- interstitial O at the (114)[1-10] symmetric tilt grain boundary in C11b WSi<sub>2</sub>, solute concentration at the boundary of 1 atom/0.82 nm²: GGA-PBEsol (remark: not checked against measurements) change in ideal work of separation per segregant atom, Rice-Wang thermodynamic model, segregant at its most favourable site on either fracture surface (negative if embrittling) -2.22 eV
- S occupying Ru sites at the coincidence-lattice interface of RuAl(110) against Ti-terminated TiN(111), Γ = 1/1.64 atoms/nm², 13:21 interface supercell, twisted by 11.3°, TiN lattice strained 1.7% and -1.2%: GGA-PBEsol (remark: the same calculation in r2SCAN missed its lab check; an idealized interface, with no sites tried inside the TiN; the conductor would break within itself first) Rice-Wang ΔW<sub>sep</sub> per solute, solute retained on the cleaved TiN surface (< 0 embrittling) -2.96 eV
- interstitial C at the coincidence interface of tetragonal MoSi2(110) with N-terminated wurtzite AlN(000-1), one solute atom per 0.71 nm², matched at 4:9 surface cells, rotated by 0.1°, AlN strained by -2.8% and -3.1%: r²SCAN (remark: this method missed its lab check; an idealized interface, with no sites tried inside the AlN; the fracture surfaces are metastable; the conductor would break within itself first) Rice-Wang ΔW<sub>sep</sub> per solute, solute retained on the cleaved MoSi<sub>2</sub> surface (< 0 embrittling) -1.62 eV, areal change in work of separation caused by the solute (negative if embrittling), solute on the MoSi<sub>2</sub> fracture surface -0.37 J m-2
- substitutional Zr at the Al site of the Σ5 (310)[001] symmetric tilt grain boundary in CsCl-type NiAl, solute concentration at the boundary of 1 atom/0.78 nm²: RPBE (remark: not checked against measurements) free-surface minus interface segregation energy per solute atom (Rice-Wang, negative = embrittling), with the solute at its as-cleaved surface site 0.26 eV
- Ge at a Σ = 5 (001) twist boundary in bcc Mo, solute concentration at the boundary of 1 atom/0.99 nm²: RPBE (remark: only its sign in r2SCAN was checked against measurements) free-surface minus interface segregation energy per solute atom (Rice-Wang, negative = embrittling), with the solute at its as-cleaved surface site -0.95 eV
- As substituting for Si at the Σ5 (310)[001] symmetric tilt grain boundary in fluorite CoSi2, one solute atom per 0.89 nm²: GGA-PBEsol (remark: not checked against measurements; the fracture surfaces are metastable) change in ideal work of separation per segregant atom, Rice-Wang thermodynamic model, segregant at its most favourable site on either fracture surface (negative if embrittling) -1.13 eV
- Cl substituting for Al at the coincidence interface of Al3Sc(111) with two sheets of graphene, solute density one per 0.87 nm², 3:16 coincidence cell, 30° rotation, graphene strained by 1.8% and 1.8%: rev-vdW-DF2 (remark: the same calculation in r2SCAN missed its lab check; an idealized interface, with no sites tried inside the graphene) Rice-Wang ΔW<sub>sep</sub> per solute, solute retained on the cleaved Al<sub>3</sub>Sc surface (< 0 embrittling) -0.60 eV
- Ti_Al at the Σ5 (310)[001] STGB in L1₂ Al<sub>3</sub>Sc, solute concentration at the boundary of 1 atom/1.06 nm²: r²SCAN (remark: not checked against measurements) change in ideal work of separation per segregant atom, Rice-Wang thermodynamic model, segregant at its most favourable site on either fracture surface (negative if embrittling) 0.68 eV, work of separation with solute minus that without, per area (solute at the most stable site of either fracture surface) 0.10 J m-2, surface binding energy of the solute with respect to a substitutional site in bulk Al<sub>3</sub>Sc, most stable site on either fracture surface, negative for binding -0.61 eV
- Sb substituting for Si at the metastable form of the coincidence interface of Si-terminated NiSi2(111) with O-terminated α-quartz SiO2(0001), Γ = 1/0.88 atoms/nm², 7:4 interface supercell, twisted by 19.1°, SiO<sub>2</sub> lattice strained 2.4% and 2.4%: GGA-PBEsol (remark: the same calculation in r2SCAN missed its lab check; an idealized interface, with no sites tried inside the SiO2; the partner has distorted; the clean interface may be only metastable; the fracture surfaces are metastable; the conductor would break within itself first; the bare oxygen-rich face may have a lower form) Rice-Wang ΔW<sub>sep</sub> per solute, solute retained on the cleaved NiSi<sub>2</sub> surface (< 0 embrittling) -0.62 eV
- S impurity at the Σ9 (114)[1-10] symmetric tilt grain boundary in face-centered cubic Rh, solute concentration at the boundary of 1 atom/1.23 nm²: RPBE (remark: only its sign in r2SCAN was checked against measurements; the fracture surfaces are metastable) free-surface minus interface segregation energy per solute atom (Rice-Wang, negative = embrittling), with the solute at its as-cleaved surface site -1.83 eV
- S impurity at the Σ9 (221)[1-10] symmetric tilt grain boundary in face-centered cubic Cu, solute concentration at the boundary of 1 atom/0.77 nm²: RPBE (remark: only its sign in r2SCAN was checked against measurements) free-surface minus interface segregation energy per solute atom (Rice-Wang, negative = embrittling), with the solute at its as-cleaved surface site -1.25 eV
- Al_Si substitutional defect at the (101) twin boundary in MnP-type NiSi, solute concentration at the boundary of 1 atom/1.01 nm²: GGA-PBEsol (remark: not checked against measurements; the fracture surfaces are metastable) free-surface minus interface segregation energy per solute atom (Rice-Wang, negative = embrittling), with the solute at its as-cleaved surface site 0.07 eV
- interstitial hydrogen at the coincidence boundary between the (110) face of tetragonal MoSi<sub>2</sub> and the Ti-terminated TiN(111) surface, Γ = 1/0.71 atoms/nm², 4:9 interface supercell, twisted by 0.1°, TiN lattice strained 0.9% and 0.6%: GGA-PBEsol (remark: the same calculation in r2SCAN missed its lab check; an idealized interface, with no sites tried inside the TiN; the conductor would break within itself first) Rice-Wang ΔW<sub>sep</sub> per solute, solute retained on the cleaved TiN surface (< 0 embrittling) -1.14 eV
- hcp-Ru STGB (20-21)[1-210] with B solute, solute concentration at the boundary of 1 atom/0.72 nm²: r²SCAN (remark: only its sign was checked against measurements; the host has moments that may be an artifact) change in ideal work of separation per segregant atom, Rice-Wang thermodynamic model, segregant at its most favourable site on either fracture surface (negative if embrittling) -0.59 eV, work of separation with solute minus that without, per area (solute at the most stable site of either fracture surface) -0.13 J m-2
- interstitial H at the coincidence interface of tetragonal MoSi2(110) with two sheets of graphene, one solute atom per 0.71 nm², matched at 4:13 surface cells, rotated by 13.9°, graphene strained by 2.1% and 1.8%: r²SCAN+rVV10 (remark: the same calculation in r2SCAN missed its lab check; an idealized interface, with no sites tried inside the graphene) Rice-Wang ΔW<sub>sep</sub> per solute, solute retained on the cleaved MoSi<sub>2</sub> surface (< 0 embrittling) -0.27 eV, areal change in work of separation caused by the solute (negative if embrittling), solute on the MoSi<sub>2</sub> fracture surface -0.06 J m-2
- interstitial F at the coincidence interface of Si-terminated NiSi2(111) with Ti-terminated TiN(111), one solute atom per 0.88 nm², matched at 7:12 surface cells, rotated by 10.9°, TiN strained by -2.8% and -2.8%: RPBE (remark: the same calculation in r2SCAN missed its lab check; an idealized interface, with no sites tried inside the TiN; the conductor would break within itself first) Rice-Wang ΔW<sub>sep</sub> per solute, solute retained on the cleaved TiN surface (< 0 embrittling) -2.45 eV